Calculations on Cu₂ZnSiTeS₃(010) surface [Cm, monoclinic] (S termination above Cu, from the bulk band edges) with DFT (r2SCAN) yield an IP of 5.4 eV. Calculations on tetragonal In₂S₃(112) surface (a half layer of InS₂ termination above InS₂ and S, from the bulk band edges) with hybrid DFT (HSE06) yield an IP of 7.0 eV. Calculations on CuPt₂S₄(001) surface [P2/m, monoclinic] (a half layer of Pt termination above Cu, from the bulk band edges) with hybrid DFT (HSE06) yield an IP of 5.3 eV. With hybrid DFT (HSE06), we obtain for Bi₃AsSe₃(001) surface [P2₁/m, monoclinic] (BiSe termination above Se, from the bulk band edges) an IP of 5.1 eV. Calculations on Ca₂CoSbO₆(001) surface [P2₁/c, monoclinic] (2 O termination above CoSb, from the bulk band edges) with r2SCAN+U yield an IP of 6.6 eV. Calculations on C₂H₁₀AlB₅N₂O₁₀(010) surface [Pc, monoclinic] (H (out of OH) termination above O (out of OH) and H, from the bulk band edges) with hybrid DFT (HSE06) yield an IP of 8.4 eV. With r2SCAN+U, we obtain for Ba₂Ni₂ClF₇(010) surface [P2₁/m, monoclinic] (a half layer of F termination above Ba₂Ni₂ClF, from the bulk band edges) an IP of 7.5 eV. With r2SCAN+rVV10, we obtain for PbSnTe₂(100) surface [P4/mmm, tetragonal] (a half layer of SnTe termination above PbTe, from the bulk band edges) an IP of 4.2 eV. With hybrid DFT (HSE06), we obtain for the (100) surface of Bi2W2O9 [Pbcn] (ending in half a plane of O over O and W, from the bulk band edges) an IP of 8.8 eV. With DFT (r2SCAN), we obtain for the (110) surface of SrRh2F11 [I4/mcm] (ending in 4 F over Rh2F3 (out of Rh2F4) and 4 F, from the bulk band edges) an IP of 8.8 eV. With DFT (r2SCAN), we obtain for LiLa₂IrO₆(011) surface [P2₁/c, monoclinic] (a half layer of Li termination above O, from the bulk band edges) an IP of 3.9 eV. With DFT (r2SCAN), we obtain for orthorhombic GdAlO₃(010) surface (a half layer of GdO termination above O, from the bulk band edges) an IP of 4.4 eV. With DFT (r2SCAN), we obtain for CrSnO₄(001) surface [P2₁/c, monoclinic] (O termination above O and CrSn, from the bulk band edges) an IP of 6.0 eV. With hybrid DFT (HSE06), we obtain for Tl₃VSe₄(100) surface [I4̄3m, cubic] (2 Se termination above Tl₃V, from the bulk band edges) an IP of 6.4 eV. With r2SCAN+U+rVV10, we obtain for C₄H₂₀MnN₄O₁₈V₆(011̄) surface [P1̄, triclinic] (H (out of O₂H₂) termination above a half layer of H, COH (out of C₂OH₂), a half layer of H, 2 N, CH (out of C₂OH₂), a half layer of H, VO₂, H, O₂H (out of O₂H₂) and O, from the bulk band edges) an IP of 5.6 eV. Calculations on the (10-10) surface of 2H-AgFeO2 [P63/mmc] (ending in AgO2 over 2 Fe, from the bulk band edges) with r2SCAN+U yield an IP of 5.8 eV. With r2SCAN+rVV10, we obtain for MgBeTe₂(101) surface [I4̄2d, tetragonal] (a half layer of Te termination above Mg, from the bulk band edges) an IP of 5.7 eV. With hybrid DFT (HSE06), we obtain for calcite CaCO₃(101̄1) surface [R3̄c, rhombohedral] (a half layer of CaO₂ termination above CO, from the bulk band edges) an IP of 7.3 eV. Calculations on delta-GeS₂(110) surface [I4₁/acd, tetragonal] (S termination above Ge, from the bulk band edges) with hybrid DFT (HSE06) yield an IP of 6.9 eV. With r2SCAN+rVV10, we obtain for As₂SeS₂(101) surface [P2₁/c, monoclinic] (a half layer of As₂S₂ termination above AsSeS, from the bulk band edges) an IP of 5.6 eV. With hybrid DFT (HSE06), we obtain for the (110) surface of Sr3CuIrO6 [C2/c] (ending in SrO over O, from the bulk band edges) an IP of 4.1 eV. Calculations on ZnCoCr₄O₈(100) surface [F4̄3m, cubic] (a half layer of Zn termination above 2 O, from the bulk band edges) with r2SCAN+U yield an IP of 5.2 eV. Calculations on M'-TmTaO₄(111̄) surface (O termination above 2 O, from the bulk band edges) with hybrid DFT (HSE06) (remark: 4f levels left out) yield an IP of 8.4 eV. Calculations on the (010) surface of Ag3PS4 [Pmn21] (ending in 2 S over 2 Ag, from the bulk band edges) with hybrid DFT (HSE06) yield an IP of 6.2 eV.